Computed values

When a surface Al atom (bonded to 5 O, and to P of the adsorbate; 2.0 Å below the adsorbate-free surface's top heavy atom) beside intact adsorbed PH3 on Al₂O₃ (amorphous, 7.2 surface OH per nm²) (coverage 0.90 × 10¹⁴ cm⁻²) is calculated with r²SCAN ΔSCF on r²SCAN+rVV10 geometries (remark: its lab check passed, but had no case like this; one small patch, and a learned potential made the glass; the surface is metastable, as it has a lower form; its calibration, in a metal, may not carry over), the Al 2p3/2 XPS binding energy referred to the vacuum level of the surface before adsorption and calibrated to a single measured peak is 79.84 eV.